Simulation summary

Cu2FeSiSe4 (I-42m) was studied in HSE06 hybrid DFT, where its phonon MFP at 50% of cumulative κ<sub>L</sub> at 300 K from the HSE06 Boltzmann transport equation equals 124.3 nm and its proportion of heat-carrying phonon scattering due to 4-phonon interactions at 300 K (Peierls-Boltzmann equation, HSE06 hybrid functional) equals 13.9 %.
NaTa<sub>3</sub>Ir<sub>3</sub>CuSnGeSb<sub>2</sub> (R3m, rhombohedral) was studied in HSE06 hybrid DFT, where its phonon MFP at 50% of cumulative κ<sub>L</sub> at 300 K from the HSE06 Boltzmann transport equation equals 7.2 nm and its proportion of heat-carrying phonon scattering due to 4-phonon interactions at 300 K (Peierls-Boltzmann equation, HSE06 hybrid functional) equals 13.9 %.
Within HSE06 hybrid DFT, Ba<sub>2</sub>Ta<sub>2</sub>O<sub>7</sub> (Cmcm, orthorhombic) is found to have a phonon MFP at 50% of cumulative κ<sub>L</sub> at 300 K from the HSE06 Boltzmann transport equation of 6.5 nm, a HSE06-BTE average κ<sub>lat</sub> at 300 K with no isotope scattering of 3.37 W/mK and a proportion of heat-carrying phonon scattering due to 4-phonon interactions at 300 K (Peierls-Boltzmann equation, HSE06 hybrid functional) of 7.8 %.
Within HSE06 hybrid DFT, LaCu2O4 (C2/c) is found to have a phonon MFP at 50% of cumulative κ<sub>L</sub> at 300 K from the HSE06 Boltzmann transport equation of 72.0 nm and a proportion of heat-carrying phonon scattering due to 4-phonon interactions at 300 K (Peierls-Boltzmann equation, HSE06 hybrid functional) of 2.6 %.
Within HSE06 hybrid DFT, FeCrO<sub>3</sub> (R32, rhombohedral) is found to have a phonon MFP at 50% of cumulative κ<sub>L</sub> at 300 K from the HSE06 Boltzmann transport equation of 99.6 nm and a proportion of heat-carrying phonon scattering due to 4-phonon interactions at 300 K (Peierls-Boltzmann equation, HSE06 hybrid functional) of 4.1 %.
SrRu<sub>2</sub>O<sub>6</sub> (P-31m, trigonal) was studied in HSE06 hybrid DFT, where its phonon MFP at 50% of cumulative κ<sub>L</sub> at 300 K from the HSE06 Boltzmann transport equation equals 25.5 nm and its proportion of heat-carrying phonon scattering due to 4-phonon interactions at 300 K (Peierls-Boltzmann equation, HSE06 hybrid functional) equals 6.6 %.
Within HSE06 hybrid DFT, Cu<sub>3</sub>Nb<sub>2</sub>O<sub>8</sub> (P-1, triclinic) is found to have a phonon MFP at 50% of cumulative κ<sub>L</sub> at 300 K from the HSE06 Boltzmann transport equation of 31.3 nm and a proportion of heat-carrying phonon scattering due to 4-phonon interactions at 300 K (Peierls-Boltzmann equation, HSE06 hybrid functional) of 7.6 %.
Cs<sub>4</sub>FeRuO<sub>6</sub> (P2/c, monoclinic) was studied in HSE06 hybrid DFT, where its phonon MFP at 50% of cumulative κ<sub>L</sub> at 300 K from the HSE06 Boltzmann transport equation equals 1.0 nm and its proportion of heat-carrying phonon scattering due to 4-phonon interactions at 300 K (Peierls-Boltzmann equation, HSE06 hybrid functional) equals 30.1 %.
Within HSE06 hybrid DFT, V<sub>2</sub>O<sub>3</sub>F (Cmcm, orthorhombic) is found to have a phonon MFP at 50% of cumulative κ<sub>L</sub> at 300 K from the HSE06 Boltzmann transport equation of 49.3 nm and a proportion of heat-carrying phonon scattering due to 4-phonon interactions at 300 K (Peierls-Boltzmann equation, HSE06 hybrid functional) of 4.0 %.
Within HSE06 hybrid DFT, RbMn4O8 (C2/m) is found to have a phonon MFP at 50% of cumulative κ<sub>L</sub> at 300 K from the HSE06 Boltzmann transport equation of 20.5 nm and a proportion of heat-carrying phonon scattering due to 4-phonon interactions at 300 K (Peierls-Boltzmann equation, HSE06 hybrid functional) of 6.2 %.
Within HSE06 hybrid DFT, wolframite nickel tungstate is found to have a phonon MFP at 50% of cumulative κ<sub>L</sub> at 300 K from the HSE06 Boltzmann transport equation of 30.4 nm, a proportion of heat-carrying phonon scattering due to 4-phonon interactions at 300 K (Peierls-Boltzmann equation, HSE06 hybrid functional) of 3.8 % and an increase in lattice thermal conductivity on isotopic purification at 300 K (HSE06) of 0.8 %.
Within HSE06 hybrid DFT, MgSnVO<sub>3</sub>F<sub>3</sub> (Pca2<sub>1</sub>, orthorhombic) is found to have a phonon MFP at 50% of cumulative κ<sub>L</sub> at 300 K from the HSE06 Boltzmann transport equation of 37.1 nm and a proportion of heat-carrying phonon scattering due to 4-phonon interactions at 300 K (Peierls-Boltzmann equation, HSE06 hybrid functional) of 3.2 %.
Within HSE06 hybrid DFT, sodium zinc antimonide (P4/nmm, tetragonal) is found to have a phonon MFP at 50% of cumulative κ<sub>L</sub> at 300 K from the HSE06 Boltzmann transport equation of 7.3 nm and a proportion of heat-carrying phonon scattering due to 4-phonon interactions at 300 K (Peierls-Boltzmann equation, HSE06 hybrid functional) of 14.0 %.
AgNi<sub>2</sub>TeO<sub>6</sub> (P1, triclinic) was studied in HSE06 hybrid DFT, where its phonon MFP at 50% of cumulative κ<sub>L</sub> at 300 K from the HSE06 Boltzmann transport equation equals 40.7 nm and its proportion of heat-carrying phonon scattering due to 4-phonon interactions at 300 K (Peierls-Boltzmann equation, HSE06 hybrid functional) equals 9.4 %.
Within HSE06 hybrid DFT, RuIr<sub>2</sub>ZnGa<sub>2</sub>Ge<sub>2</sub> (Pnna, orthorhombic) is found to have a phonon MFP at 50% of cumulative κ<sub>L</sub> at 300 K from the HSE06 Boltzmann transport equation of 28.5 nm, a HSE06-BTE average κ<sub>lat</sub> at 300 K with no isotope scattering of 1.98 W/mK and a proportion of heat-carrying phonon scattering due to 4-phonon interactions at 300 K (Peierls-Boltzmann equation, HSE06 hybrid functional) of 7.7 %.
SrV2O5 (Pmmn) was studied in HSE06 hybrid DFT, where its phonon MFP at 50% of cumulative κ<sub>L</sub> at 300 K from the HSE06 Boltzmann transport equation equals 23.7 nm and its proportion of heat-carrying phonon scattering due to 4-phonon interactions at 300 K (Peierls-Boltzmann equation, HSE06 hybrid functional) equals 6.6 %.
CuSnF<sub>6</sub> (P-1, triclinic) was studied in HSE06 hybrid DFT, where its phonon MFP at 50% of cumulative κ<sub>L</sub> at 300 K from the HSE06 Boltzmann transport equation equals 8.6 nm and its proportion of heat-carrying phonon scattering due to 4-phonon interactions at 300 K (Peierls-Boltzmann equation, HSE06 hybrid functional) equals 20.0 %.
güggenite (Cu<sub>2</sub>MgO<sub>3</sub>) was studied in HSE06 hybrid DFT, where its phonon MFP at 50% of cumulative κ<sub>L</sub> at 300 K from the HSE06 Boltzmann transport equation equals 95.2 nm and its proportion of heat-carrying phonon scattering due to 4-phonon interactions at 300 K (Peierls-Boltzmann equation, HSE06 hybrid functional) equals 6.0 %.
Mg<sub>4</sub>CuAg<sub>3</sub>Sb<sub>4</sub> (P-43m, cubic) was studied in HSE06 hybrid DFT, where its phonon MFP at 50% of cumulative κ<sub>L</sub> at 300 K from the HSE06 Boltzmann transport equation equals 25.4 nm and its proportion of heat-carrying phonon scattering due to 4-phonon interactions at 300 K (Peierls-Boltzmann equation, HSE06 hybrid functional) equals 18.2 %.
Within HSE06 hybrid DFT, FePt<sub>2</sub>SbO<sub>8</sub> (P2, monoclinic) is found to have a phonon MFP at 50% of cumulative κ<sub>L</sub> at 300 K from the HSE06 Boltzmann transport equation of 126.2 nm and a proportion of heat-carrying phonon scattering due to 4-phonon interactions at 300 K (Peierls-Boltzmann equation, HSE06 hybrid functional) of 2.2 %.